Calculated properties

ZnInGaO4 (space group R3m), interstitial B, ordered model, charge +3
functional: HSE
shortest B–In interatomic distance: 2.49 angstrom
B–In stretching force constant for the nearest In atom: 6.2 eV/Å²